Computed values

[r2SCAN on HSE06 geometries] rutile GeO2 (P42/mnm), Cu on Ge's site, charge +1, spin 2, about C2v symmetry, nucleus: O with 3 Ge at 1.86 to 1.93 Å, 4.45 Å from the atom with the most spin, mean of 4 alike (remark: not a gapped ground state in this method): quadrupole coupling eQVzz/h of ¹⁷O = 7.08 MHz, net spin on the atom (in its Voronoi cell) = 0.043 electrons
[RPBE at r2SCAN's lattice] HfO4Zr (Pc, No. 7), nearest-neighbor Si_Hf–F_O pair, polar orthorhombic phase, alternating Hf and Zr (001) planes, +1 charge state, 3-fold coordinated O site, C1 symmetry: mean distance from Si to 3 O neighbours (for the defect's Si) = 1.637 Å, bond length F-Hf (at the defect) = 2.079 Å